DFT results

formula & space group & case & method & remark & result \\
\hline
sodium antimonite & C2/c & (001) surface plane, 8.7 Å film & r²SCAN & - & CBM depth below vacuum 2.57 eV \\
TaSi2C3 & P3m1 & (11-20) surface, 7.9 Å film & GGA-PBEsol & - & mean nearest-neighbour (NN) spacing 1.874 Å; film thickness (nucleus to nucleus) 6.551 Å; minimum interatomic distance 1.785 Å \\
hexagonal molybdenum phosphide & - & (11-20) surface plane, 11.2 Å film & LDA & - & electronic density of states near the Fermi level (within about 0.2 eV) 0.740 states/eV per atom \\
Fe$_3$Mn & P-6m2 & (11-20) surface plane, 3.7 Å film & GGA-PBEsol & doubtful & γ$_{surf}$ 3.83 J m-2 \\